Simulation summary

According to r2SCAN+rVV10, the reaction O-Hf(C5H5)(NMe2)2* + H2O → O-Hf(C5H5)(NMe2)(OH)* + HNMe2 (co-reactant's ligand exchange; following O-H* + HfCp(NMe2)3 → O-Hf(C5H5)(NMe2)2* + HNMe2; the grafted Hf is bonded to one O of the surface) on amorphous Ta2O5 with 4.7 OH/nm² (surface cell area 1.27 nm²) (remark: one patch of a glass that a learned potential made) has a d(Hf–O) at the TS (bond formed) of 2.41 Å, a d(H–O) at the TS (bond formed) of 1.62 Å, a d(H–N) at the TS (bond formed) of 1.40 Å, a transition-state interatomic distance of the O–H bond broken in the reaction, smaller of two values of 1.01 Å, a TS bond length of the longer of the two O–H bonds that are cleaved of 1.14 Å and a R(Hf-N) in the transition-state geometry, bond broken of 2.18 Å.

At the r2SCAN+rVV10 level, the reaction HfCp2Me2 → Hf(C5H5)2Me* + Me* (HfCp2Me2 = bis(cyclopentadienyl)dimethylhafnium) on hydroxylated m-ZrO2(-111) surface (4.5 bridging OH/nm²) (1.33 nm² surface unit cell) shows a d_TS(Hf–O) of the bond formed in the reaction of 2.21 Å, a d_TS(C–Zr) of the bond formed in the reaction of 2.43 Å, a Hf–C separation at the saddle point for the bond that breaks of 2.73 Å and a lower limit of the transition-state imaginary frequency of 205 cm-1.

According to r2SCAN+rVV10, the reaction HfCl4 → HfCl3* + Cl* (opening one of the surface's Si-O bonds) on amorphous SiO2 slab terminated by 4.1 F per nm² (1.45 nm² surface unit cell) (remark: one patch of a glass that a learned potential made; the slab has a lower form) has a d_TS(Hf–O) of the bond formed in the reaction of 1.98 Å, a d_TS(Cl–Si) of the bond formed in the reaction of 2.11 Å, a Hf–Cl separation at the saddle point for the bond that breaks of 2.73 Å, an O–Si separation at the saddle point for the bond that breaks of 2.60 Å and a lower limit of the transition-state imaginary frequency of 33 cm-1.